Simulation summary

rhombohedral Al2NP (R3m), -2.25% uniaxial strain along [0001], other dimensions held / PET-OMat-S+D3(BJ) (machine-learned potential) / lowest optical phonon at the zone centre (negative if imaginary) 146.2 cm⁻¹
monoclinic HfTiI8 (P2) / PBE+D3(BJ) / hole mass (harmonic mean over directions) 0.565 m_e
HfZrO4 (P-4m2), at 9 GPa / PBEsol / change in volume -4.100 %
hexagonal indium monosulfide (P-6m2) / PET-OMat-S (machine-learned potential) (remark: doubtful: it includes the strain energy of another functional's geometry) / formation energy -0.5 eV/atom [experiment: InS (Pnnm): formation enthalpy = -33 kcal/mol, or -0.716 eV/atom (298 K)]
tetragonal Ni3BGe (I4/mcm) / PBE / magnetic moment 0.0 μB/atom
AgBiO2 (R-3m) / PBEsol / formation energy -0.6 eV/atom
rhombohedral GaBP2 (R3m), -2% biaxial strain in the (0001) plane / r2SCAN / volume 16 Å³/atom
hexagonal Ge3Si (P6_3mc) / PET-OMat-S (machine-learned potential) / lowest optical phonon at the zone centre (negative if imaginary) 53.17 cm⁻¹